{"compound": "amorphous InGaZnO4 (cooled at 270 K/ps)", "system": "Ga atom (bonded to 4 O; to 5 O without the defect; 2.14 Å from the defect) at an O vacancy (charge 0; the missing O was bonded to 1 In and 2 Ga; nearest metals Ga at 1.7 Å, In at 2.0 Å, Ga at 2.1 Å, Ga at 3.0 Å and Zn at 3.3 Å)", "method": "HSE06 on r2SCAN geometries", "remark": "such values missed their lab check; a learned potential made the glass", "⁷¹Ga C_Q [MHz]": 38.5}
{"compound": "amorphous SiO2 surface with an OH density of 4.1 nm⁻²", "system": "tricarbonyl(cycloheptatriene)molybdenum adsorbed on a full inhibitor layer of (dimethylamino)trimethylsilane (bound by SiMe3(NMe2) + H* → SiC3H9* + C2H7N; 2.8 per nm²), less one molecule per cell,, at a gas pressure of 10 Pa, in a 1.45 nm² simulation cell", "method": "transition-state theory on r2SCAN+rVV10", "remark": "not checked against measurements; one patch of a glass that a learned potential made; the slab has a lower form; with estimated vibrations", "base-10 logarithm of the equilibrium fractional coverage of the intact adsorbate at 250 °C, without reactions": -7.6}
{"compound": "dissociation of [CoCl(H2O)5]⁺ into [CoCl(OH)(H2O)3], H2O and H⁺ in water", "method": "PBE0-D3(BJ)/SMD//B3LYP-D4 with 12 explicit outer waters", "remark": "the same calculation in ωB97M-V/SMD missed its lab check; the method's mean absolute error on like measurements is 2.2 log units", "pK_a at 25 °C": 7.8}
{"compound": "adsorbed IrO(CH2CHCH2) on Ir(211)", "method": "rev-vdW-DF2", "remark": "this method missed its lab check", "E_f (vs. Ir(s), CH4(g), H2O(g), H2(g)) [eV]": 2.03}
{"compound": "organosilicate glass (SiCOH) with CH3/Si = 1/3 (Si30C10O55H30 model)", "system": "one He atom, bottleneck of one cell, d(center–nearest atom) = 2.08 Å in the unperturbed host, guest–host d_min = 2.19 Å for He···H", "method": "PBE0-D3(BJ) on r2SCAN+rVV10 geometries", "remark": "not checked against measurements; the glass is a bond-switching model", "permeation activation energy EP (maximum along the most favorable pathway through the glass, measured from the free gas) [eV]": 0.01, "diffusion barrier (highest point on the lowest-barrier path through the glass, relative to the lowest-energy site) [eV]": 0.06}
{"compound": "wurtzite AlN with Hf replacing Al at the 180° domain wall on (21-30)", "system": "IDB* wall with one kink per 2.5 unit cells, moving by kink propagation, q = +1, wall area per defect 123 Å²", "method": "HSE06 on r2SCAN+rVV10 geometries", "remark": "not checked against measurements; uncorrected for its images' field, which can attract the wall", "binding energy between defect and domain wall, Eb > 0 for attraction [eV]": 0.055, "absolute energy difference between the two domains [eV]": 0.000}
{"compound": "the reaction SiClI2* → SiI2* + Cl* on Si-terminated C49-TiSi2(021) (axes a < c < b)", "method": "rev-vdW-DF2", "remark": "not checked against measurements; the surface itself rearranges; an adsorbate has partly split", "reaction energy with each species adsorbed separately [eV]": -0.44}
{"compound": "Mg-Ta co-doped h-BN-like AlN (25% Mg, 12.5% Ta of cation sites), constrained to be planar", "system": "in-plane lattice fixed to that of wurtzite (0001) at 0% biaxial strain, one Al30Mg12Ta6N48 special quasirandom structure", "method": "HSE06 on r2SCAN+rVV10 geometries", "remark": "not checked against measurements", "valence band maximum relative to that of the wurtzite film, aligned at the anions [eV]": 0.41, "conduction band offset (this phase's CBM minus the wurtzite film's, aligned on the anions) [eV]": -0.75}
{"compound": "gaseous TiCl(NH2)2", "system": "name: diamidochlorotitanium", "method": "binary-encounter-Bethe (BEB) theory on Hartree-Fock orbitals with an ωB97M-V threshold", "remark": "not checked against measurements; Hartree-Fock's electronic state may differ from DFT's", "k_ion (Maxwellian electrons, kBT = 2 eV) [m³/s]": 4.5e-16, "k_ion (Maxwellian electrons, kBT = 3 eV) [m³/s]": 3e-15, "k_ion (Maxwellian electrons, kBT = 5 eV) [m³/s]": 1.8e-14, "k_ion (Maxwellian electrons, kBT = 10 eV) [m³/s]": 8.6e-14}
{"compound": "Al3V", "space_group": "I4/mmm", "system": "V on Al's site, the 4d Al site, D022 structure", "method": "RPBE + dilute-defect thermodynamics", "remark": "not checked against measurements; it's magnetic in only some functionals", "low-temperature effective formation energy at exact stoichiometry [eV]": 1.50}
{"compound": "short-circuited metal-ferroelectric-metal capacitor of P4mm PbTiO3(001) with RuO2-terminated SrRuO3(001) as the metal", "system": "17 cation planes thick, ending in PbO, cubic perovskite SrRuO3 strained to fit the film, abrupt single-domain model, with Sr in place of all the outermost cations at its top interface, at the bottom electrode", "method": "spin-polarized r2SCAN+rVV10 on geometries relaxed without spin", "remark": "the same calculation in r2SCAN+rVV10 missed its lab check; carriers spilled into the film in r2SCAN+rVV10, so barriers and fields reflect a pinned band edge, not the interface; sensitive to spin; a band edge is near the Fermi level in r2SCAN+rVV10, so carriers may spill into the film; includes any change in the interface's bonding", "change in electron barrier height on polarisation reversal (pointing away from the electrode minus towards it) [eV]": 0.91}
{"compound": "aqueous Si(SiH3)2(OH)-SiH3 + H2O reaction assisted by H3PO4 (Si–Si cleavage in a cluster model of silicon)", "system": "with 3 extra explicit water molecules and 1 M etchant, via an associative route other than the lowest route identified", "method": "PBE0-D3(BJ)/SMD//B3LYP-D4", "remark": "this method missed its lab check; a structure keeps a stray imaginary mode", "Gibbs free energy barrier at 25 °C (largest rise from the reactants or any preceding minimum) [kJ mol⁻¹]": 123.1}
{"compound": "the gas-phase reaction W(CO)5(CNMe) → W(CO)5 + CNMe", "system": "CNMe: methyl isocyanide", "method": "a collision-limit estimate on r2SCAN-D4//PBE0-D3(BJ)", "remark": "not checked against measurements", "log10 of an upper bound on the high-pressure rate constant in s⁻¹ at 200 °C": -5.5, "log10 of an upper bound on the high-pressure rate constant in s⁻¹ at 300 °C": -1.3, "log10 of an upper bound on the high-pressure rate constant in s⁻¹ at 400 °C": 1.6}
{"compound": "a free-standing (111) film of 3 cation layers cut from polar orthorhombic (Pca21) ZrO2", "system": "polar axis c, bare", "method": "r2SCAN+rVV10", "remark": "not checked against measurements", "average bond length of 2-fold coordinated O at the positive polar surface [angstrom]": 2.03, "avg. Bader charge of O (CN = 2, +P surface) [e]": -1.29, "average bond length of 3-fold coordinated O at the positive polar surface [angstrom]": 2.15, "avg. Bader charge of O (CN = 3, +P surface) [e]": -1.34, "average bond length of 4-fold coordinated O at the positive polar surface [angstrom]": 2.19, "avg. Bader charge of O (CN = 4, +P surface) [e]": -1.35}
{"compound": "gas-phase reaction CH3CH2OH + Si(OCH3)(OSiH3)3 → Si(OH)(OSiH3)3 + CH3CH2OCH3", "system": "second reactant: a molecular model of a methoxy group; surface modeled: silica", "method": "PBE0-D3(BJ)//ωB97X-D3(BJ)", "remark": "not checked against measurements", "molar reaction enthalpy ΔrH at T = 298 K [kJ mol⁻¹]": -16.3}
{"compound": "phosphosilicate glass (P/Si molar ratio 0.125, simulated as Si32P4O74)", "system": "reaction Si-O + H2O → Si-OH + H-O of one molecule with one Si-O bond, initial structure without the molecule, one site selected for a low TS, d(Si–O) = 1.63 Å, ∠Si–O–Si = 126°, neighbors: 4 O (attacked Si), 2 Si (leaving O)", "method": "r2SCAN+rVV10", "remark": "the glass is a bond-switching model", "net Bader charge of the silicon atom under attack [e]": 3.26, "AIM charge on the departing oxygen atom [e]": -1.63}
{"compound": "amorphous In-Ga oxide (In:Ga = 3:1)", "system": "54 In atoms, defect-free, quenched sample 4", "method": "LAK on r2SCAN geometries", "remark": "such values missed their lab check, which had only other elements; a learned potential made the glass", "site-averaged absolute value of C_Q for ¹¹⁵In (all In sites) [MHz]": 193, "magnitude of the ¹¹⁵In quadrupole coupling constant C_Q averaged over the 20 atoms with 5 O nearest neighbors [MHz]": 233, "magnitude of the ¹¹⁵In quadrupole coupling constant C_Q averaged over the 33 atoms with 6 O nearest neighbors [MHz]": 165}
{"compound": "product complex for the gas-phase ligand-exchange reaction WF6 + Al(CH3)3 → W(CH3)F5 + Al(CH3)2F", "system": "spin-zero state", "method": "PW6B95-D3(BJ)//ωB97X-D3(BJ)", "remark": "not checked against measurements", "H_rel (298 K, separated reactants as zero) [kJ mol⁻¹]": -146.9}
{"compound": "gaseous MoO2Cl", "system": "name: chlorodioxomolybdenum", "method": "ωB97M-V without VV10//ωB97X-D3(BJ)", "permanent dipole moment (PDM) [D]": 1.96}
{"compound": "m-hafnium oxide", "system": "Er incorporated on the Hf sublattice (Er_Hf)", "method": "HSE06 hybrid DFT", "Er–O nearest-neighbour bond length for charge +1 [angstrom]": 2.16, "magnitude of the Er displacement from its lattice site for defect charge +1 [angstrom]": 0.18, "Er–O nearest-neighbour bond length for charge -1 [angstrom]": 2.16, "magnitude of the Er displacement from its lattice site for defect charge -1 [angstrom]": 0.03}
{"compound": "CsRh2As2", "space_group": "I4/mmm", "system": "r2SCAN structure", "method": "r2SCAN+SOC + Boltzmann transport with a constant mean free path", "remark": "the same calculation in r2SCAN missed its lab check; so anisotropic that a polycrystal's value can lie far from the mean", "apparent carrier density 1/(e·abs(⟨RH⟩)) at 295 K [×10²² cm⁻³]": 0.772, "Hall mobility per nm of mean free path at 295 K [cm²/(V s)]": 2.94}
{"compound": "gaseous GaClBr2", "system": "name: dibromochlorogallium", "method": "binary-encounter-Bethe (BEB) theory on Hartree-Fock orbitals with an ωB97M-V threshold", "remark": "not checked against measurements", "total electron impact ionisation cross-section at 100 eV [Å²]": 12.3, "total electron impact ionisation cross-section at 200 eV [Å²]": 9.57, "total electron impact ionisation cross-section at 500 eV [Å²]": 5.63, "total electron impact ionisation cross-section at 1000 eV [Å²]": 3.45}
{"compound": "[Zn(C2H3N4)(H2O)5]⁺(aq)", "system": "octahedral, singlet, ligand bound by 1 ring N; ligand, in any protonation state: 3-amino-1,2,4-triazole", "method": "ωB97M-V/SMD//B3LYP-D4 with no outer waters", "highest occupied molecular orbital (HOMO) energy [eV]": -9.155, "E(LUMO) (may correspond to a diffuse state) [eV]": 0.432, "implicit solvation energy [kJ mol⁻¹]": -345.1, "dipole moment in the center-of-mass frame [D]": 14.26}
{"compound": "β-silicon nitride", "system": "complex formed by C incorporated on the Si sublattice and O incorporated on the N sublattice (C_Si–O_N), q = 0, point group Cs", "method": "HSE06 at r2SCAN's lattice", "mean C–N distance (defect C to 3 N neighbours) [angstrom]": 1.455, "mean O–Si distance (defect O to 2 Si neighbours) [angstrom]": 1.637}